With r²SCAN+SOC, we obtain for a Li_Pd center in MgRh2PdB (P2/m) (1 in 6) (remark: doubtful: it includes the strain energy of another functional's geometry) a substitution energy of 0.0 eV. With rev-vdW-DF2, we obtain for HfTiSSe3 (C2/m) a density of states within about 0.4 eV of the Fermi energy of 0.238 states/eV per atom. Calculations on the La2Cu3Ga6(10-10) surface (P-62m) (19.7 Å film) with PET-OMat-S (machine-learned potential) (remark: doubtful: the cells may differ in a second way, such as a distortion that only some of them made, so their differences needn't come from the stated change) yield a surface energy per unit area of 0.9 J/m2. Calculations on AgBiOS (P4/nmm) with SevenNet-l3i5+D3(BJ) (machine-learned potential) yield a volume of 17 Å^3/atom. Calculations on Sr2Cu3AuSn4 (P1) with WC yield a density of states within about 0.4 eV of the Fermi energy of 0.385 states/eV per atom. With PET-OMAD-S (machine-learned potential), we obtain for Mg3Y2Sc (P4/mmm) an elastic tensor component C44 of 42.36 GPa and a Poisson's ratio (Voigt–Reuss–Hill average) of 0.279. With r2SCAN, we obtain for the V2Pd3(001) surface (Cmcm) (4.3 Å film) a surface energy per unit area of 1.7 J/m2. Calculations on a (101) surface slab of V8Pt (about 11 Å thick ({310} on the underlying cubic axes), with Nb for the outermost V) with r2SCAN yield an E_vac − EF of 3.6 eV. With r2SCAN, we obtain for a vanadium-on-Ti substitution in ScHf2Zr4Ti (P4/mmm) (1 in 4) a density of states within about 0.4 eV of the Fermi energy of 1.356 states/eV per atom, a spin polarisation of the electronic states near the Fermi level of 0.94 % and a max. atomic spin moment ms of 2.693 Bohr magnetons. Calculations on the (001) surface of NbW (P4/nmm) (12.9 Å film) with r2SCAN yield a density of states within about 0.2 eV of the Fermi energy of 1.094 states/eV per atom. With PBEsol, we obtain for HgMg2S2Se (Cm) a ΘD (elastic) of 215.5 K. With HSE06, we obtain for InBiS2 (P21/m) (remark: doubtful: it includes the strain energy of another functional's geometry) an enthalpy of formation of -0.5 eV per atom.